## AgP2 (P21/c)
GGA-PBE results
lowest Γ-point phonon frequency excluding acoustic modes (imaginary reported as negative): 50.78 1/cm

## TiCoNi2Al2 (Amm2)
PET-OMat-S (machine-learned potential) results
lowest Γ-point phonon frequency excluding acoustic modes (imaginary reported as negative): 158.1 1/cm

## rocksalt NaH, (001) biaxial strain, ε∥ = +1%, ε⊥ = 0
GGA-PBEsol results
lowest Γ-point phonon frequency excluding acoustic modes (imaginary reported as negative): 486.8 1/cm
ε∞ (isotropic average): 3.257
directionally averaged long-wavelength refractive index: 1.805
ne − no: -0.005
lab value: unstrained NaH (Fm-3m): refractive index 1.47 (at 589 nm, 298 K)

## ordered Zr0.5Ti0.5O2 (P21212), (010) biaxial strain, ε = -1%
GGA-PBE results
lowest Γ-point phonon frequency excluding acoustic modes (imaginary reported as negative): 91.63 1/cm
ε∞ (isotropic average): 6.247
directionally averaged long-wavelength refractive index: 2.499
lab value: Zr0.5Ti0.5O2 (Pbcn): refractive index 2.2 (film, at 500 nm)

## fluoroperovskite CsCaF3
GGA-PBE results
lowest Γ-point phonon frequency excluding acoustic modes (imaginary reported as negative): 82.95 1/cm
ε∞ (isotropic average): 2.309
directionally averaged long-wavelength refractive index: 1.520
ne − no: 0.000

## alpha-LiAlO2 (R-3m)
rigid-ion Morse (force field) results
lowest Γ-point phonon frequency excluding acoustic modes (imaginary reported as negative): 298.0 1/cm

## ordered Sc0.25In0.25Al0.5N (P3m1)
MACE-MPA-0+D3(BJ) (machine-learned potential) results
lowest Γ-point phonon frequency excluding acoustic modes (imaginary reported as negative): 48.37 1/cm

## Al6P5As (Pm)
PET-OMAD-S (machine-learned potential) results
lowest Γ-point phonon frequency excluding acoustic modes (imaginary reported as negative): 74.37 1/cm

## W2MoSi6 (C222), -1.2% biaxial strain in the (100) plane
PET-OMat-S (machine-learned potential) results
lowest Γ-point phonon frequency excluding acoustic modes (imaginary reported as negative): 143.5 1/cm

## BaB6 (Pm-3m), (110) biaxial strain, ε∥ = -3.6%, ε⊥ = 0
PET-OMAD-S+D3(BJ) (machine-learned potential) results
lowest Γ-point phonon frequency excluding acoustic modes (imaginary reported as negative): 228.0 1/cm

## WZ GaAs, uniaxially strained by -0.8% along [1-100]
GGA-PBEsol results
lowest Γ-point phonon frequency excluding acoustic modes (imaginary reported as negative): 52.53 1/cm

## Re (P63/mmc), uniaxially strained by +1% along [0001]
GGA-PBE results
lowest Γ-point phonon frequency excluding acoustic modes (imaginary reported as negative): 83.41 1/cm

## LiEuHfWO6 (F-43m)
SevenNet-0 (machine-learned potential) results
lowest Γ-point phonon frequency excluding acoustic modes (imaginary reported as negative): -201.2 1/cm

## YSn2Pb (P4/mmm)
PET-OMat-S (machine-learned potential) results
lowest Γ-point phonon frequency excluding acoustic modes (imaginary reported as negative): 70.37 1/cm

## LaScAl2O6 (P-3m1)
GGA-PBE results
lowest Γ-point phonon frequency excluding acoustic modes (imaginary reported as negative): 104.7 1/cm

## InS (P-6m2)
PET-MAD-S 1.6+D3(BJ) (machine-learned potential) results
lowest Γ-point phonon frequency excluding acoustic modes (imaginary reported as negative): 21.85 1/cm

## NaLaHf2O6 (I-42m)
SevenNet-l3i5 (machine-learned potential) results
lowest Γ-point phonon frequency excluding acoustic modes (imaginary reported as negative): -118.4 1/cm

## CuAu-ordered InGaP2 (P-4m2)
GGA-PBEsol results
lowest Γ-point phonon frequency excluding acoustic modes (imaginary reported as negative): 75.54 1/cm

## 1T-NbTe2 (P-3m1)
optB88-vdW results
lowest Γ-point phonon frequency excluding acoustic modes (imaginary reported as negative): 103.8 1/cm

## delafossite AgInO2 (R-3m), -2.4% biaxial strain in the (10-10) plane
PET-OMAD-S (machine-learned potential) results
lowest Γ-point phonon frequency excluding acoustic modes (imaginary reported as negative): 79.77 1/cm

## InSe, nanosheet
PBE+D3(BJ)+SOC results
lowest Γ-point phonon frequency excluding acoustic modes (imaginary reported as negative): 35.59 1/cm

## ordered InTe0.5Se0.5, nanosheet, strained +2.25% along both in-plane axes
PET-OMat-S (machine-learned potential) results
lowest Γ-point phonon frequency excluding acoustic modes (imaginary reported as negative): 33.77 1/cm

## Al2NP (R3m), uniaxially strained by +0.5% along [1-100]
GGA-PBEsol results
lowest Γ-point phonon frequency excluding acoustic modes (imaginary reported as negative): 147.6 1/cm

## HfGe5N8 (R-3m)
PET-OMat-S+D3(BJ) (machine-learned potential) results
lowest Γ-point phonon frequency excluding acoustic modes (imaginary reported as negative): 86.20 1/cm